DFT results

formula	case	method	remark	result
α-quartz SiO₂(0001) with 9.7 geminal silanols per nm² after 9.7 OH per nm² were exchanged for F	one impact of a neutral 50 eV Ar atom, perpendicular incidence, path 1.19 Å from F lying 1.3 Å above the top and 1.39 Å from Si lying at the top itself, slab temperature 0 K, depths referenced to the highest host atom, positive downward	r2SCAN molecular dynamics	one trajectory, not a mean	projectile depth at 378.8 fs -3.25 Å
Cl/Si(100)-(2×1) (two Cl per dimer, one on each atom)	one impact of a neutral 50 eV Kr atom, θ_i = 0°, b = 1.91 Å from Si at −1.2 Å and 0.14 Å from Si at −2.5 Å relative to the top, T_slab = 0 K, depth positive below the host's top atom and negative above	r2SCAN molecular dynamics	the slab is thin for this impact; one trajectory, not a mean	projectile depth at 38 fs -0.81 Å; projectile depth at 44.3 fs -0.16 Å; projectile depth at 58.2 fs 1.12 Å; projectile depth at 117 fs 3.63 Å; projectile depth at 316.2 fs 3.57 Å; projectile depth at 583.2 fs 0.11 Å